{"formula": "bare W(110)", "case": "reaction Mo(PhEt)2 → C16H19Mo* + H* (by C-H scission; Mo(PhEt)2 = bis(ethylbenzene)molybdenum) at a full inhibitor layer of butylphosphonic acid (bound by BuPO3H2 → PC4H10O3* + ½ H2; 5.4 per nm²), less one molecule per cell,, 1.48 nm² cell, gas at 10 Pa", "xc": "transition-state theory on optB88-vdW//r2SCAN+rVV10", "remark": "not checked against measurements; an unconfirmed saddle; the reference layer relaxed to a lower form; with estimated vibrations", "Arrhenius activation energy at 250 °C, relative to the adsorbed state [eV]": 2.09, "log10 k_fwd (k_fwd in s⁻¹, adsorbed reactant) at 250 °C": -8.5, "log10 of the rate constant of the reverse reaction in s⁻¹ at 250 °C": 9.3, "log10 of the reactive sticking coefficient at 250 °C": -20.0}
{"formula": "bare (0001)-oriented ruthenium surface", "case": "C atom (in CH2O; bonded to 2 H and O, and to Ru of the surface) of the adsorbed product of the step OMe* → H2C=O* + H* (earlier: OMe is adsorbed alone), coverage 0.99 per nm²", "xc": "PBEsol ΔSCF on r2SCAN+rVV10 geometries", "remark": "the product may have lower forms", "C 1s binding energy (referenced to the Fermi level, calibrated to one measured line) [eV]": 284.40}
{"formula": "α-cristobalite SiO2(101) surface with 4.9 single silanol groups per nm²", "case": "O atom (in C7H19HfN2O; bonded to C and Hf; accepting an H bond from O) of the adsorbed product of the step O-Hf(NEtMe)3* + MeOH → O-Hf(NEtMe)2(OMe)* + HNEtMe (earlier: Hf(NEtMe)4 binds at O-H and loses NEtMe as HNEtMe), coverage 0.61 per nm²", "xc": "HSE06 ΔSCF on r2SCAN+rVV10 geometries", "remark": "not checked against measurements; the product may have lower forms", "O 1s core-level shift (CLS) with respect to O bonded to H and C in gas-phase MeOH [eV]": -2.32}
{"formula": "interface between Ti-terminated rocksalt TiN(111) and fcc Rh(111)", "case": "listed from the bottom up, matched at 7:9 surface cells, strained by up to 0.9%, each crystal's close-packed rows turned from the last one's by 19°", "xc": "r2SCAN + Landauer transport", "remark": "this method missed its lab check on sharp joins of pure metals; an idealized interface", "Sharvin-corrected specific resistance [fΩ m²]": 0.815, "avg. electron reflectance as seen from the bottom TiN side [%]": 46.8, "R̄ (incident from top Rh) [%]": 68.1, "Landauer G/A [×10¹⁵ S/m²]": 0.7049}
{"formula": "amorphous InGaZnO4 surface with an OH density of 6.9 nm⁻²", "case": "reaction O-H* + O-W(NtBu)2(NMe2)* → (O)2W(NtBu)2* + HNMe2 (later ligand exchange; following O-H* + W(NtBu)2(NMe2)2 → O-W(NtBu)2(NMe2)* + HNMe2; the grafted W is bonded to one O and one OH of the surface), 1.16 nm² cell", "xc": "rev-vdW-DF2//r2SCAN+rVV10", "remark": "not checked against measurements; includes a rearrangement after desorption; one patch of a glass that a learned potential made", "product desorption energy [eV]": -0.33}
{"formula": "the gas-phase protolysis ScBr3 + HCOOH → Sc(HCOO)Br2 + HBr", "xc": "CCSD(T)//ωB97X-D3(BJ)", "remark": "the same calculation in ωB97M-V missed its lab check on transition metals' reaction enthalpies", "enthalpy of reaction at 298 K [kJ/mol]": -63.6}
{"formula": "freestanding (010)-oriented Hf0.5Zr0.5O2 thin film 6 cation layers thick, cut from the ferroelectric orthorhombic Pca2_1 phase", "case": "polar axis c, Hf and Zr in alternate planes, with 1 H2O taken up on each face per 27 Å² cell", "xc": "r2SCAN on r2SCAN+rVV10 geometries", "remark": "the same calculation in r2SCAN+rVV10 missed its lab check", "E_surf (mean of both faces, relative to the crystal and free H2O at 0 K) [J m⁻²]": 0.82, "adsorption energy per H2O relative to the bare film (negative if favorable) [eV]": -1.897}
{"formula": "fluorinated monoclinic HfO2(-111) surface with 18.3 F atoms per nm²", "case": "one impact of a neutral 15 eV Ar atom, incident along the normal, aimed at a point 0.1 Å from the highest Hf atom, on a line that passes 0.54 Å from F 1.8 Å above the top and 0.10 Å from Hf at the top, slab at 0 K, depths below the host's highest atom, negative above it", "xc": "r2SCAN molecular dynamics", "remark": "the total energy wasn't well conserved; one trajectory, not a mean", "ΔE_pot(t = 64.2 fs) [eV]": 7.26, "ΔE_pot(t = 92.9 fs) [eV]": 7.78, "ΔE_pot(t = 119.9 fs) [eV]": 7.90, "ΔE_pot(t = 140.9 fs) [eV]": 8.08, "ΔE_pot(t = 182.9 fs) [eV]": 6.79, "ΔE_pot(t = 203.9 fs) [eV]": 5.92}
{"formula": "gas-phase dissociative ionization e⁻ + SiF(NMe2)3 → Si(NMe2)3 + F⁺ + 2 e⁻", "xc": "ωB97M-V//ωB97X-D3(BJ)", "remark": "not checked against measurements", "reaction threshold energy from thermochemistry at 0 K [eV]": 24.51}
{"formula": "vacuum-separated ZrO2 (110) slab containing 8 cation layers and constructed from the monoclinic structure (space group P21/c)", "case": "with 1 HCl taken up on each face per 39 Å² cell", "xc": "r2SCAN+rVV10", "remark": "not checked against measurements", "E_surf (mean of both faces, relative to the crystal and free HCl at 0 K) [J m⁻²]": 0.71, "E_rel w.r.t. monoclinic P21/c bulk and HCl(g) at 0 K [meV per cation]": 212.8, "adsorption energy per HCl relative to the bare film (negative if favorable) [eV]": -2.414}
{"formula": "one Sc atom replacing one Si atom 1.5 Å under the Si-terminated (111) face of CoSi2", "xc": "RPBE on rescaled rev-vdW-DF2 geometries", "remark": "the same calculation in rev-vdW-DF2 missed its lab check on pure metals; the thin clean slab is slightly more stable with its upper planes slid", "Sc-for-Si substitution energy vs. solid scandium and silicon [eV]": 0.43, "energy of segregation from the corresponding site 6.1 Å deep to this site (negative if favorable) [eV]": 0.01}
{"formula": "an isolated pair of neutral Zn and Ta atoms", "case": "lowest electronic state found, spin-unrestricted", "xc": "scalar-relativistic r2SCAN", "S² expectation value at an internuclear distance of 1.4 Å": 8.76, "S² expectation value at an internuclear distance of 1.5 Å": 8.76, "S² expectation value at an internuclear distance of 1.6 Å": 8.76, "S² expectation value at an internuclear distance of 1.8 Å": 8.76, "S² expectation value at an internuclear distance of 2 Å": 8.76, "S² expectation value at an internuclear distance of 2.2 Å": 8.76}